r²SCAN+rVV10 run on CsSrBSe₃ in P2₁3, NSP calculation finished: E_form = -1.28 eV/atom